Task: estimate the PBEsol on HSE06 geometries result for the Fe–Li complex (Fe_{Ga}–Li_{Ga}) in monoclinic gallia (net charge 0, electron spin 5/2, host Ga sites with 4 bonds to O averaging 1.84 Å and 6 averaging 2.00 Å, symmetry close to C1) (remark: not a gapped ground state in this method).
Answer: combined contribution of all iron atoms to the net spin magnetisation 3.16 electrons, combined contribution of all gallium atoms to the net spin magnetisation 0.04 electrons, combined contribution of all lithium atoms to the net spin magnetisation 0.00 electrons and combined contribution of all oxygen atoms to the net spin magnetisation 1.79 electrons

Q: What does HSE06 give for Fe on Hf's site in HfSiO4 (space group I41/amd) (charge 0, spin 3, about C1 symmetry) (remark: the ground state is unsure)?
A: The combined contribution of all iron atoms to the net spin magnetisation is 4.36 electrons, the combined contribution of all hafnium atoms to the net spin magnetisation is -0.01 electrons, the combined contribution of all oxygen atoms to the net spin magnetisation is 1.64 electrons and the combined contribution of all silicon atoms to the net spin magnetisation is 0.01 electrons.